DFT results

1. tetragonal Co5CuGa4 [#123]: MACE-MPA-0 (machine-learned potential) formation energy from the elements -0.2 eV atom⁻¹